Calculated properties

Task: estimate the r2SCAN result for a CoNi4(110) slab in I4/m (7.8 Å thin film).
Answer: average distance from each atom to its closest neighbor 2.378 Å, extent of the slab's atomic coordinates along the surface normal 6.784 Å and minimum interatomic distance 2.352 Å

Task: estimate the HSE06+D3(BJ) result for a sheet of Zr4S5SeTe2 in Pm (1 layer) (remark: doubtful: this k-mesh is coarse for a metal).
Answer: ionization potential (IP) 5.48 eV

Task: estimate the PBEsol result for Mg4La4Zn3CdIn4 in P-43m.
Answer: compression modulus 55 GPa

Task: estimate the PBEsol result for a Pt atom occupying a Pd lattice site (Pt_Pd) (site 3 of 5) in WPd12Sn3 in P4/mmm (8.33% Pt-doped).
Answer: electronic density of states near the Fermi level (within about 0.4 eV) 0.503 states/eV per atom

Task: estimate the B3LYP result for neutral antisite Zn on the Mg sublattice (Zn_Mg) (site 2 of 2) in MgZnO2 in P-42_1m (supercell size: 32 atoms).
Answer: calculated largest eigenvalue gap in the neighborhood of the Fermi level 3.876 eV and calculated electronic gap between occupied and empty levels 3.876 eV
Experimentally, Mg0.5Zn0.5O (alloy) has a band gap of 4.5 eV (film).

Task: estimate the AM05 result for Ta substituting for W (12-fold site) in W in Pm-3n (1 in 32).
Answer: electronic density of states near the Fermi level (within about 0.4 eV) 0.428 states/eV per atom

Q: What does PET-MAD-S 1.6 (machine-learned potential) give for a Pd8GaGe2(001) slab in Immm (17.4 Å thin film)?
A: The surface energy is 1.35 J m⁻².

Task: estimate the HSE06 result for Hf4Ti2SiGe3 in Amm2.
Answer: cell volume per atom 17.7 Å3/atom